crystal & symmetry & theory & remark & ω$_{max}$(Γ) [cm-1] \\
\hline
BiSrBaF & P4/nmm & PBEsol+D3 & without LO-TO splitting & 208 \\